First-principles data

Compound  Space group  Functional  Free-carrier plasma energy without interband screening [eV]  Minimum principal-axis bare plasma energy ħω_p,min [eV]  Lowest plasmon excitation energy [eV]  Solar absorptance at zero transmittance [%]  Luminous transmittance of a 10 nm thick film [%]  Energy width ΔE of the hyperbolic window [eV]
Ag4Sn2Te5  R-3m  r²SCAN+rVV10  2.50  1.58  13.44  51  21  0.00